crystal & space group & theory & volumetric mass density [g/cm3] & formation energy with respect to competing phases [meV per atom] & cohesive energy per atom [eV/atom] & electronic DOS g(E$_F$) [per eV per atom] \\
\hline
Ba2NiRuO6 & Fm-3m & r²SCAN & 6.88 & 61 & 5.20 & 0.69 \\